Formula  Case  Functional  Remark  Energy relative to the polar orthorhombic Pca2_1 phase [meV per formula unit]
antipolar orthorhombic Hf0.5Zr0.5O2 (Pbca) with 6.25% of the cations replaced by La and 3.12% of the anions by F  0 GPa, Hf15Zr15La2O62F2 quasirandom supercell, single configuration  LDA  not checked against measurements  -9.9
vacancy-compensated Pbcn-HfO2 containing 6.25 at.% La and 6.25 at.% Al on a cation basis with 3.12% of its O sites empty  0 GPa, Hf28La2Al2O62 quasirandom supercell, single configuration  r2SCAN  not checked against measurements; the polar phase is strongly distorted  15.7
P42/nmc-phase Hf0.5Zr0.5O2 whose cation sites are 18.8% Yb and whose O sites are 4.69% vacant, the vacancies compensating the dopant  0 GPa, Hf13Zr13Yb6O61 quasirandom supercell, single configuration  r2SCAN  the same calculation in r2SCAN+rVV10 missed its lab check; the polar phase is strongly distorted; the tetragonal cell has distorted in this method; nearer to cubic than to tetragonal  -42.1
P21/c Hf0.5Zr0.5O2 with 3.12% of the cations replaced by Be, charge-balanced by O vacancies at 1.56% site concentration  0 GPa, Zr16Hf15BeO63 quasirandom supercell, single configuration  HSE06 on r2SCAN+rVV10 geometries  not checked against measurements  -64.5
tetragonal P42/nmc phase of HfO2 with 6.25% of its cations replaced by La, one adjacent cation plane after another along the c axis of the polar phase, and 1.56% of its O atoms removed for charge neutrality  relaxed lattice, Hf30La2O63 simulation cell  LDA  the same calculation in r2SCAN+rVV10 missed its lab check; the tetragonal cell is distorted, and is tetragonal only on average  0.1
Sn:HfO2, tetragonal P42/nmc, 3.12% cation-site substitution with 1.56% O-site vacancies that are not charge-compensated  0 GPa, Hf31SnO63 quasirandom supercell, single configuration  r2SCAN+rVV10  this method missed its lab check  63.3
P21/c ZrO2 with 6.25% of the cations replaced by Ni, charge-balanced by O vacancies at 3.12% site concentration  0 GPa, Zr30Ni2O62 quasirandom supercell, single configuration  LDA  not checked against measurements  -44.4
P42/nmc-phase Hf0.5Zr0.5O2 whose cation sites are 6.25% B and whose O sites are 1.56% vacant, the vacancies compensating the dopant  0 GPa, Hf15Zr15B2O63 quasirandom supercell, single configuration  LDA  the same calculation in r2SCAN+rVV10 missed its lab check; the tetragonal cell is distorted, and is tetragonal only on average  -14.9